Simulation summary

At the HSE06 level, BaB2C8 (space group Amm2) shows a total magnetic moment per atom of 0.00 Bohr magnetons per atom.
At the r2SCAN+rVV10 level, ordered ZnGa₀.₅Al₀.₅ (space group R3m) shows a total magnetic moment per atom of 0.00 Bohr magnetons per atom.
According to PBEsol, Cu₂In₃Sn (space group Fmm2) has a total magnetic moment per atom of 0.00 Bohr magnetons per atom.
According to r2SCAN, GeSi₈As₇ (space group P2/m) has a total magnetic moment per atom of 0.00 Bohr magnetons per atom.